First-principles data

tetragonal SrTiPt (P4/nmm), on the lattice of SrHfPt by r²SCAN -> resistivity ρ at 300 K 37.9 micro-ohm cm
trigonal CsCu3SSe (P3m1) by r2SCAN+SOC -> orientationally averaged effective hole mass (harmonic average) 0.653 m_e